formula & space group & system & theory & maximum PF/τ at room temperature [×10¹⁰ W/(m K² s)] & maximum PF/τ at 600 K [×10¹⁰ W/(m K² s)] & maximum PF/τ at 900 K [×10¹⁰ W/(m K² s)] \\
\hline
Cu2 Na1 Nb1 S4 & No. 40 & holes in the valence band & r2SCAN+SOC & 17 & 28 & 31 \\